Calculated properties

Within PBEsol (partly with r2SCAN force constants) + T-matrix and Boltzmann transport, the point defect Ir_C in 4H-silicon carbide (4H structure, iridium relaxes away from the quasi-cubic carbon site, net charge -1, 1 × 10^20 defects/cm^3, ignoring scattering by free carriers, mean over all directions) (remark: the same calculation in r2SCAN missed its lab check on dopants that give free carriers; the defect's scattering is probably a little low; from a small supercell, whose images affect the defect strongly) is found to have a phonon thermal conductivity kph at room temperature for a Casimir length of 20 nm of 22.5 W/(m K), a phonon thermal conductivity kph at room temperature for a Casimir length of 100 nm of 43.0 W/(m K) and a phonon thermal conductivity kph at room temperature for a Casimir length of 1000 nm of 61.5 W/(m K).
Within G0W0@ωB97X-D3(BJ)//ωB97X-D3(BJ), gaseous V(OH)(OEt)3 (name: triethoxo(hydroxo)vanadium) (remark: not checked against measurements) is found to have a vertical ionization energy from occupied level 1 (counted from the HOMO, degenerate levels as one) of 8.1 eV, a vertical ionization energy from occupied level 2 (counted from the HOMO, degenerate levels as one) of 10.1 eV, a vertical ionization energy from occupied level 3 (counted from the HOMO, degenerate levels as one) of 10.7 eV, a vertical ionization energy from occupied level 4 (counted from the HOMO, degenerate levels as one) of 11.0 eV, a vertical ionization energy from occupied level 5 (counted from the HOMO, degenerate levels as one) of 11.5 eV and a vertical ionization energy from occupied level 6 (counted from the HOMO, degenerate levels as one) of 11.8 eV.
An O atom (bonded to 4 In at 2.08 to 2.28 Å) (the higher in coupling of 2 such) in glassy In₂O₃ (quenched sample no. 7, free of defects) was studied in r2SCAN with semicore states (remark: such values missed their lab check; a learned potential made the glass), where its ¹⁷O C_Q equals -2.09 MHz.
Within LAK on r2SCAN geometries, a Ga atom (bonded to 4 O at 1.83 to 1.88 Å) in amorphous GaZnO_x (Ga/Zn = 5/1) (quenched sample no. 3, free of defects) (remark: such values missed their lab check; a learned potential made the glass) is found to have a ⁷¹Ga quadrupole coupling constant (C_Q) of 11.7 MHz.
a polar o-phase (Pca21) ZrO₂ (100) film with 6 layers of metal ions and vacuum on both sides (P along c, 1×2 supercell, clean faces, 1 Sn_Zr per 51 Å² cell, dopants in the subsurface cation layer) was studied in one-shot HSE06 on r2SCAN+rVV10 orbitals and geometries (remark: not checked against measurements), where its solution energy (taking up rutile SnO2 and giving off monoclinic ZrO2) equals 0.221 eV per Sn.
Within r²SCAN, a freestanding NW (wire axis ∥ [0001], D = 0.81 nm) of Pt₂Al₃ (space group P3̄m1, no. 164) (17 atoms/cell, cell formula Al₁₀Pt₇) is found to have a mean relative bond-length change Δd/d0 on relaxing the ideal bulk-truncated structure of -1.7 % and a maximum transverse internuclear separation d_max in the wire of 7.0 Å.
A surface Ti atom (bonded to 5 O, and to N of the adsorbate; 1.6 Å below the adsorbate-free surface's top heavy atom) beside intact adsorbed NH3 on hydroxylated anatase TiO2(001), with 4.7 terminal OH per nm² (coverage 0.78 per nm²) was studied in r2SCAN ΔSCF on r2SCAN+rVV10 geometries (remark: the real surface's full reconstruction is left out; at best metastable, as a reacted form is lower; less sure for a transition metal in a compound), where its binding energy offset of the titanium 2p3/2 photoemission peak from the substrate's own peak equals -0.06 eV, its initial-state contribution to the Ti 2p3/2 core-level shift relative to the substrate peak equals -0.24 eV and its relaxation contribution to the Ti 2p3/2 chemical shift with respect to the substrate peak equals 0.18 eV.
Be on Ga's site next to Mg on Ga's site in wurtzite GaN (space group P63mc) (net spin 0 μB at charge 0 and 1 μB at charge -1) was studied in DD-r2SCAN (remark: one charge is never the lowest (negative U); the spin is unsure; one vibration describes it poorly; such values missed their lab check), where its effective mode energy in charge state 0, one-dimensional 0/-1 configuration coordinate equals 49 meV, its Huang–Rhys factor in charge state -1, starting from the geometry of charge state 0 equals 62 and its effective mode energy in charge state -1, one-dimensional 0/-1 configuration coordinate equals 55 meV.
Within rev-vdW-DF2, the reaction TiCpCl3* → TiCl3* + (Cp)* on Al-terminated Al3Ti(110) precovered with 7.1 CH3 per nm² (lateral cell area: 1.4 nm²) (remark: this method missed its lab check on clean surfaces' barriers; the layer has a lower arrangement that the search missed; the program warned about an electronic state; the layer rearranges into a lower form than its reference; the search may have missed a lower arrangement of the layer; the layer is metastable; only an estimate, as no saddle converged; it binds differently on the clean surface; the clean surface's value is doubtful) is found to have a ΔETS relative to the clean surface (gas-phase reference for both) of 3.45 eV.
Within HSE, a nearest-neighbor Pt_Si–Cᵢ pair in c-silicon (overall spin moment 1 μB when the defect charge is +1, 0 μB when it is 0, metastable arrangement when it is +1) (remark: the same atoms are lower as another defect; the spin is unsure) is found to have a ΔQ (+1/0) of 1.52 amu^½ Å and a ΔR_max between charge states +1 and 0 of 0.12 Å.
Within HSE06+D3(BJ)//r2SCAN+rVV10, a single carbon adatom supported on monolayer SnS₂ in the 1T phase (remark: not checked against measurements; the adatom is metastable, as it's lower once it enters or rearranges the surface; the program warned about an electronic state; may depend on the cell and k-mesh) is found to have an adatom adsorption energy, E_ads = E(slab+atom) − E(slab) − E(atom) of -3.563 eV.
Within r²SCAN, an ordered alloy formed by replacing 1 out of every 16 Mo atoms with In in molybdenum (space group Im3̄m, no. 229) (charge-neutral Mo₁₅In cell with Pm-3m symmetry, uniaxial tensile loading along [100], all other stress components relaxed to zero) is found to have a length of the most stretched Mo–Mo bond at 0% tensile strain of 3.238 Å, a length of the most stretched Mo–Mo bond at 1% tensile strain of 3.274 Å, a length of the most stretched Mo–Mo bond at 2.5% tensile strain of 3.330 Å, a length of the most stretched Mo–Mo bond at 5% tensile strain of 3.426 Å, a length of the most stretched Mo–Mo bond at 7.5% tensile strain of 3.523 Å and a length of the most stretched Mo–Mo bond at 10% tensile strain of 3.620 Å.
Within RPBE on rescaled r2SCAN geometries, the Cu_Rh + C_i defect complex in rhodium metal (space group Fm3̄m, no. 225) (separated by 2.01 Å, 4 host atoms adjacent to both, 5 Rh around C, 108-site supercell) (remark: not checked against measurements) is found to have a binding energy Eb (positive values indicate an attractive interaction) of 0.015 eV.
aqueous [MgBr(H2O)5]⁺ (octahedral, singlet) was studied in ωB97M-V/SMD//B3LYP-D4 with no outer waters, where its ε_HOMO equals -9.275 eV, its ε_LUMO (orbital may be diffuse) equals 0.391 eV, its continuum solvation energy equals -359.8 kJ/mol and its electric dipole moment μ (centre-of-mass origin) equals 15.73 D.
An O atom (bonded to 3 In and 1 Zn; 2.54 Å from the defect) at interstitial H (charge -1; as a hydroxyl; nearest metals In at 2.4 Å, Zn at 2.4 Å, In at 2.5 Å, Ga at 2.6 Å and In at 3.1 Å) in amorphous oxide with a metal composition of In:Ga:Zn = 3:2:1 was studied in r²SCAN (remark: such values missed their lab check; a learned potential made the glass; metals trap two of the electrons, and in HSE06 such forms are almost never as stable as charge +1), where its ¹⁷O C_Q equals 1.79 MHz and its quadrupolar asymmetry parameter ηQ equals 0.66.
Within RPBE, a Si dangling bond back-bonded to three O atoms near the interface of SiO₂ on Si₀.₅Ge₀.₅(001) strained to Si (3.6 Å into the amorphous SiO2 from interface 2, total charge 0, reaction: Si-H + HF → Si-F + H2) (remark: one path at one site in one model; the reactants have a lower arrangement; not checked against measurements) is found to have an Ea,fwd of 1.06 eV and a reaction energy (negative = exothermic) of -1.61 eV.
the (111) surface of cubic bixbyite Y₂O₃, initially clean, following adsorption of 6.2 HBr nm⁻² (A = 1.94 nm² per surface cell) was studied in r2SCAN+rVV10 (remark: a rebuilt layer, which a real surface needn't reach; from a provisional projection), where its initial-state average ICOHP of the back bonds to O left unbroken, for surface Y that gains 1 added Br neighbours equals -3.66 eV and its final-state average ICOHP of the unbroken back bonds to O of surface Y atoms having 1 added Br neighbours equals -3.29 eV.
an As vacancy near the interface of pseudomorphic In0.5Ga0.5P on GaAs(001) (2.1 Å into the GaAs from interface 1, at a site bonded to 4 Ga) was studied in HSE (remark: one site in one model; a metastable level; this method missed its lab check), where its position of the vertical +1 → 0 level above the top of the valence band of GaAs equals 1.22 eV, its E(q = 0, geometry of q = +1) − E(q = 0, relaxed geometry) equals 0.46 eV, its position of the vertical 0 → +1 level above the top of the valence band of GaAs equals 0.37 eV, its E(q = +1, geometry of q = 0) − E(q = +1, relaxed geometry) equals 0.40 eV and its ΔQ (+1/0) equals 5.7 amu^½ Å.
tantalum substituted for ruthenium at the coincidence interface of RuAl(110) and oxygen-terminated alpha-quartz SiO₂(0001) (interfacial solute density of one atom per 1.26 nm², 10:6 surface cells in coincidence at 0°, SiO₂ side strained by 1.1% and -1%) was studied in r²SCAN (remark: this method missed its lab check; an idealized interface, with no sites tried inside the SiO2; the partner has distorted; may not be fully relaxed; the host has moments that may be an artifact; the interface was relaxed in a higher electronic state; the conductor would break within itself first; the fracture surfaces are metastable; the bare oxygen-rich face may have a lower form), where its Rice-Wang change in cleavage work per impurity atom (negative when embrittling), impurity left on the RuAl side of the cleaved interface equals 0.13 eV and its W_sep(segregated) − W_sep(clean) per unit area, solute on the RuAl fracture surface equals 0.02 J m⁻².
Within HISS, the point defect Rhᵢ in zinc blende gallium(III) arsenide (spin-polarized, total moment 1 μB at charge state 0 and 0 μB at charge state -1) (remark: such values missed their lab check) is found to have a vertical electron photoionization energy of the defect in charge state -1 of 0.81 eV and a vertical luminescence energy for valence-band hole capture, initial defect charge -1 of 0.91 eV.
Within r²SCAN, a Zn atom (bonded to 5 O; to 4 O without the defect; 3.96 Å from the defect) at an O vacancy holding two H (charge 0; as two H on metals; the missing O was bonded to 2 Ga and 1 Zn; nearest metals Ga at 1.8 Å, Ga at 2.1 Å, Zn at 2.1 Å, Ga at 3.5 Å and Zn at 3.7 Å) in amorphous Ga-Zn oxide (Ga:Zn = 1:1) (remark: not checked against measurements; a learned potential made the glass; with the core hole its sign may differ) is found to have an initial-state contribution to the Zn 1s binding energy shift from the average over Zn atoms in the defect-free film of 0.34 eV and a Zn 1s binding energy shift in the initial-state approximation, relative to the same atom without the defect of -0.07 eV.
A nearest-neighbor Si_Zn–Sn_Zn pair in wurtzite zinc(II) oxide (charge +2, Cs symmetry, local vibrational mode: the 2nd highest of 6) was studied in r²SCAN (remark: its lab check passed, but had no case like this), where its Δω_harm (²⁸Si→³⁰Si at defect Si) equals -12.5 1/cm.
Within r2SCAN-D4//ωB97X-D3(BJ), the protolytic elimination of HF from WO(OH)₃F + H₂O to form WO(OH)₄ in the gas phase (remark: the same calculation in ωB97M-V missed its lab check on transition metals' reaction enthalpies) is found to have a ΔrH(298 K) of 50.0 kJ/mol.
A C atom (in C8H19N2Ta; bonded to N and 3 C) of the adsorbed product of the step O-H* + O-Ta(NtBu)(NEt2)2* → (O)2Ta(NtBu)(NEt2)* + HNEt2 (earlier: Ta(NtBu)(NEt2)3 binds at O-H and loses NEt2 as HNEt2) on amorphous Ta2O5 with 4.7 OH per nm² (coverage 0.79 per nm²) was studied in HSE06 ΔSCF on r2SCAN+rVV10 geometries (remark: not checked against measurements; one small patch, and a learned potential made the glass; the surface is metastable, as it has a lower form; the product may have lower forms), where its core-level C 1s binding-energy shift (relative to C bonded to N and 3 C in gaseous Ta(NtBu)(NEt2)3) equals -0.68 eV.
the aqueous cleavage of the Ta-O bond of TaO(OH)2-OTaO(OH)2 (a cluster model of Ta2O5) by water (no further explicit waters, etchant at 1 mol/L, hydrolysis) was studied in r2SCAN-D4/SMD//B3LYP-D4 (remark: this method missed its lab check; includes the metal's uptake of water; the metal may hold too few waters; forms with a further bridge, which can be much lower, were left out), where its G(reactant complex) − G(separated reactants) at 25 °C equals -16.6 kJ/mol, its Gibbs free energy of activation for Ta–O bond cleavage at 25 °C relative to the separated reactants equals 29.7 kJ/mol and its Gibbs energy ΔG of the post-reactive complex relative to the reactants at infinite separation (25 °C) equals 12.5 kJ/mol.
near-interface V_O for SiO₂ on the polar c-plane faces of 4H-SiC (1.2 Å into the amorphous SiO2 from interface 2, the C face, (000-1), of 4H-SiC against SiO2, total charge 0, reaction: Si-Si + H2O → Si-OH + H-Si) was studied in r²SCAN (remark: one path at one site in one model; not checked against measurements), where its EIS relative to neutral site + H₂O(g) equals -0.50 eV and its energy change from the isolated neutral site and gaseous H₂O to the final state equals -2.80 eV.
Within r2SCAN+rVV10, a shorted capacitor of polar (Pca21) Hf0.5Zr0.5O2 (001) between Ti-ended TiN(111) electrodes (8 cation planes thick, ordered alloy, rock-salt TiN strained to fit the film, abrupt single-domain model, polarization counted from cubic fluorite, with Hf in place of all the outermost cations at its top interface, at the bottom electrode) (remark: this method missed its lab check; includes any change in the interface's bonding) is found to have a ΔφBn on switching P from pointing toward the electrode to pointing away from it of 0.52 eV and an effective screening length λ_eff of 0.044 Å.
Within B2GP-PLYP-D3(BJ)//ωB97X-D3(BJ), the gas-phase DEA channel MoCl₅(py) + e⁻ → MoCl₅⁻ + py (py: pyridine) (remark: not checked against measurements) is found to have a thermochemical onset at 0 K of -2.74 eV.
The point defect Hg_Sn in cassiterite (stannic oxide) (charge 0, spin 1, about D2h symmetry, nucleus: O with 2 Sn at 2.04 to 2.05 Å and 1 Hg at 2.17 Å, 2.17 Å from the atom with the most spin, mean of 4 alike) was studied in HSE, where its p-orbital spin population in the atom's PAW sphere equals 0.215 electrons.
A nearest-neighbor Hf_Al–N_O pair in rhombohedral LAO (space group R3̄c, no. 167) (lowest-energy configuration for each charge state) was studied in HSE (remark: rough, as the host's stress is far from linear; not checked against measurements), where its lowest eigenvalue of the elastic dipole tensor in charge state +2, with the Fermi level at the VBM (positive for lattice expansion) equals 10.5 eV, its intermediate principal value of the elastic dipole tensor (positive = expansive) for charge state +2, Fermi level at the VBM equals 26.5 eV and its maximum eigenvalue of the elastic dipole tensor Pij for q = +2 and EF = E_VBM (positive = expansive) equals 34.4 eV.
the aqueous cleavage of the Si-N bond of Si(OSi(OH)3)(OH)2-NHSiH3 (a cluster model of nitride with silica on it) by HF2⁻ with NH4⁺ (3 further explicit waters, etchant at 1 mol/L, its parts already together, associative path) was studied in ωB97M-V/SMD//B3LYP-D4 (remark: this method missed its lab check; ωB97M-V's Si-N barriers are far below those from measured etch rates), where its effective activation Gibbs energy at 25 °C (maximum rise above the lowest preceding minimum, reactants included) equals 43.0 kJ/mol and its log10(k_Eyring/s⁻¹) per bond at 25 °C with 1 mol/L pre-associated etchant equals 5.3.
Within r²SCAN, an O atom (bonded to 2 In and 2 Ga; 2.85 Å from the defect) at an O vacancy (charge +2; the missing O was bonded to 3 In and 1 Ga; nearest metals In at 2.4 Å, In at 2.4 Å, Ga at 2.5 Å, In at 2.6 Å and Ga at 3.1 Å) in amorphous InGaO_x (In/Ga = 1/1) (remark: not checked against measurements; a learned potential made the glass; includes a lasting rearrangement of the glass; without the cell's charged background, about 0.2 eV higher per unit of positive charge; with the core hole its sign may differ) is found to have an initial-state contribution to the O 1s binding energy shift from the average over O atoms in the defect-free film of 0.30 eV and an O 1s binding energy shift in the initial-state approximation, relative to the same atom without the defect of -0.03 eV.